Within HSE06, Mn2FeAl3 [P4/mmm] is found to have a theoretical VBM–CBM gap of 0.0 eV. A neutral Ga-on-In antisite (site 1 of 2) in In₂Ga₆Se₇S [P3m1, #156] (48 atoms/cell) was studied in r2SCAN+D3(BJ), where its theoretical widest DOS gap near the Fermi level EF equals 1.178 eV and its theoretical energy separation between the highest filled and lowest empty states equals 1.178 eV. A neutral vacant Ge site (site 4 of 4) in ordered Ge₀.₈Si₀.₂ [C2/m, #12] (supercell of 30 atoms, under silicon-rich conditions) was studied in PBEsol, where its formation enthalpy equals 2.6 eV. A neutral vacant Co site (next to 1 Co, 2 Fe, 7 Ni and 2 Pd) in Fe₃Co₃PdNi₉ [Pm, #6] (32 atoms/cell) was studied in HSE06, where its average DOS within approximately ±0.4 eV of the Fermi level equals 0.277 states/eV per atom, its electron spin polarization in an energy window around EF equals -28.35 %, its net spin magnetization integrated over the cell equals 43.61 μB and its max. atomic spin moment ms equals 3.412 μB. Within HSE06, Ag substituting for Si in orthorhombic BeSiN2 [Pna21] (1 in 8) is found to have a ΔE_sub of 10.7 eV. Within r2SCAN, the (001) surface of CoNi₂Sn₄ [C2/m, #12] (d_slab = 15.0 Å) is found to have a nearest-neighbor distance averaged over all atoms of 2.539 Å, a slab thickness d between the centres of the outermost atoms of 13.01 Å and a minimum interatomic distance of 2.486 Å. Within r2SCAN+SOC, a Sn-for-Al substitution (7-fold site) in SrCu₂Al₃ [Cmcm, #63] (1 out of 12) is found to have an average DOS within approximately ±0.4 eV of the Fermi level of 0.208 states/eV per atom. LaPt₄Zn₂Al [R3̄m, #166] was studied in PBEsol, where its V/N equals 17 Å³ per atom.